First-principles data

rSCAN gives Ti4Al2CN (space group P-3m1) an electronic DOS in a window of about ±0.2 eV centered on the Fermi energy of 0.444 states/eV per atom.
PBEsol predicts that CaB2SnO6 (space group R-3) (at 12 GPa) has a lattice parameter a of 4.809 Å, a lattice parameter c of 15.19 Å, a ρ of 4.527 g/cm3, a mean nearest-neighbour (NN) spacing of 1.525 Å, a shortest bond length from O to its first coordination sphere of 1.370 Å and a maximum distance from O to its first-shell neighbors of 1.370 Å. Measurements on CaB2SnO6 (nordenskioldine, dolomite type, R-3) at ambient pressure find a = 4.857, c = 16.066 Å. Measurements on CaB2SnO6 (nordenskiöldine, R-3) at ambient pressure find a density of 4.189 g/cm³ (X-ray density from cell).
PBE gives VW2CN2 (space group P3m1) an electronic DOS in a window of about ±0.2 eV centered on the Fermi energy of 0.342 states/eV per atom.
PBEsol predicts that AgBiV2O7 (space group C2) has an Ag-site bond length averaged over the 4 nearest neighbours of 2.386 Å.